AM05 gives trigonal Hg4SSe3 (#156) (at the lattice parameters of Cd4SSe3) a calculated band gap of 0.00 eV.